Calculated properties

BaInSi2Ge in Imm2, on the lattice of BaInGa2Ge; hybrid DFT (HSE06); density of states within about 0.2 eV of the Fermi level 0.370 states/eV per atom
TiCoZn in Cmcm, No. 63, in the ZrCoZn lattice; hybrid DFT (HSE06); density of states within about 0.2 eV of the Fermi level 0.400 states/eV per atom
Sc2TiN3 in P-3m1, on the lattice of Sc2HfN3; DFT (PBEsol); density of states within about 0.2 eV of the Fermi level 0.250 states/eV per atom; Drude plasma energy (mean over directions) 4.207 eV; Drude plasma energy (in the basal plane) 4.699 eV; Drude plasma energy (along c) 2.990 eV; resistivity times mean free path, ρλ (mean over directions) 16.06 10⁻¹⁶ Ω m²; resistivity times mean free path, ρλ (in the basal plane) 12.98 10⁻¹⁶ Ω m²
GdPd2In in Fm-3m, +2% biaxial strain in the (001) plane; WC; density of states within about 0.2 eV of the Fermi level 0.594 states/eV per atom; mean Fermi velocity 5.876 10⁵ m/s; spin polarisation near the Fermi level -2.22 %; largest spin moment on one atom 6.987 μB
ordered Zr0.25Ti0.75Cu in P4mm, No. 99; TM; density of states within about 0.2 eV of the Fermi level 0.631 states/eV per atom
2H-NbSe2, +1.5% biaxial strain parallel to (0001); GFN1-xTB (tight binding); density of states within about 0.2 eV of the Fermi level 1.566 states/eV per atom; mean in-plane stress, positive in tension 1.433 GPa
In3Te4 in R-3m, No. 166; DFT-LDA; density of states within about 0.2 eV of the Fermi level 0.244 states/eV per atom
Ti3RePd2 in P4/mmm, No. 123; DFT-LDA; density of states within about 0.2 eV of the Fermi level 0.951 states/eV per atom
Sc3Cu2 in I4/mmm, No. 139, under an applied pressure of 4 GPa; HSEsol; density of states within about 0.2 eV of the Fermi level 0.784 states/eV per atom
CaPdSn in P4/nmm, No. 129; DFT (PBEsol); density of states within about 0.2 eV of the Fermi level 0.626 states/eV per atom; shear modulus (Hill average) 20.08 GPa; Young's modulus (Hill average) 53.83 GPa; elastic constant C11 90.49 GPa; elastic constant C12 30.58 GPa; elastic constant C13 41.66 GPa
LaBiTiAlO6 in R3, No. 146; PBEsol+SOC; density of states within about 0.2 eV of the Fermi level 0.380 states/eV per atom; largest spin moment on one atom 0.588 μB; largest orbital moment on one atom, in size 0.015 μB
CuAl7 in Fm-3m, No. 225; DFT-LDA; density of states within about 0.2 eV of the Fermi level 0.306 states/eV per atom
TiNi2 in Cmcm, No. 63, +2% strain along [010], no Poisson relaxation; vdW-DF3-opt2 (remark: doubtful: the average over energy may be far from the value at the Fermi level itself, and can even change the other way); density of states within about 0.2 eV of the Fermi level 0.902 states/eV per atom
SrAg4Sb2 in R-3m, No. 166, +2% [11-20] uniaxial strain; r2SCAN+SOC; density of states within about 0.2 eV of the Fermi level 0.114 states/eV per atom
SrPtCuZn in R3m, +2.4% uniaxial strain along [1-100], other dimensions held; hybrid DFT (HSE06); density of states within about 0.2 eV of the Fermi level 0.358 states/eV per atom; mean Fermi velocity 7.219 10⁵ m/s; energy relative to the unstrained cell 4.563 meV/atom; uniaxial stress, positive in tension 2.743 GPa
ScHf2Cu3 in P4/mmm, No. 123, in the ScHf2Rh3 lattice; hybrid DFT (HSE06); density of states within about 0.2 eV of the Fermi level 0.752 states/eV per atom
Zr4RuCu in Cmmm, No. 65; DFT (r2SCAN); density of states within about 0.2 eV of the Fermi level 0.592 states/eV per atom
NbRhPtZn in I-4m2, No. 119; DFT (PBEsol); density of states within about 0.2 eV of the Fermi level 0.423 states/eV per atom; mean Fermi velocity 3.336 10⁵ m/s; shear modulus (Hill average) 80.34 GPa; Young's modulus (Hill average) 216.4 GPa; elastic constant C11 282.6 GPa; elastic constant C12 222.9 GPa
Sc3Cu2Zn in P4/mmm, No. 123; AM05; density of states within about 0.2 eV of the Fermi level 0.777 states/eV per atom
ordered W0.375Mo0.625 in Im-3m, No. 229, in the Nb3Mo5 lattice; DFT-LDA; density of states within about 0.2 eV of the Fermi level 0.576 states/eV per atom
Ag3CuAl6 in P-3m1, No. 164; TM; density of states within about 0.2 eV of the Fermi level 0.260 states/eV per atom
ε-Ti2N in P42/mnm, -3% biaxial strain in the (110) plane, other dimensions held; hybrid DFT (HSE06); density of states within about 0.2 eV of the Fermi level 0.321 states/eV per atom; energy relative to the unstrained cell 42.94 meV/atom; mean in-plane stress, positive in tension -20.57 GPa
Ru7Rh2 in P-31m, No. 162; DFT (PBEsol); density of states within about 0.2 eV of the Fermi level 0.992 states/eV per atom; shear modulus (Hill average) 213.5 GPa; Young's modulus (Hill average) 527.0 GPa; elastic constant C11 659.4 GPa; elastic constant C12 189.7 GPa; elastic constant C13 148.9 GPa
Nb4AlC2P in P-6m2, No. 187; optB88-vdW; density of states within about 0.2 eV of the Fermi level 0.395 states/eV per atom
GaGeSb2 in R-3m, No. 166; DFT (r2SCAN); density of states within about 0.2 eV of the Fermi level 0.479 states/eV per atom; mean Fermi velocity 11.32 10⁵ m/s
B1 ScS, +3.6% strain along [110], no Poisson relaxation; DFT (PBEsol); density of states within about 0.2 eV of the Fermi level 0.530 states/eV per atom; mean Fermi velocity 7.102 10⁵ m/s; energy relative to the unstrained cell 11.97 meV/atom; uniaxial stress, positive in tension 6.092 GPa
ScAu2NiB in P4/mmm, No. 123; DFT-LDA; density of states within about 0.2 eV of the Fermi level 0.571 states/eV per atom
Ni6SiAs in P4/mmm, No. 123, in the Ni6SiSb lattice; TM (remark: doubtful: the average over energy may be far from the value at the Fermi level itself, and can even change the other way); density of states within about 0.2 eV of the Fermi level 0.682 states/eV per atom
In4NP2As in R3m, No. 160, under an applied pressure of 8 GPa; hybrid DFT (HSE06); density of states within about 0.2 eV of the Fermi level 0.042 states/eV per atom
Ag2ZnGeSeTe3 in Cm, No. 8; r2SCAN+SOC; density of states within about 0.2 eV of the Fermi level 0.053 states/eV per atom
Mg3Au4Sn in Im-3m; DFT (r2SCAN); density of states within about 0.2 eV of the Fermi level 0.283 states/eV per atom
ordered LaTe0.5S0.5 in R-3m, No. 166; hybrid DFT (HSE06); density of states within about 0.2 eV of the Fermi level 0.237 states/eV per atom; mean Fermi velocity 4.330 10⁵ m/s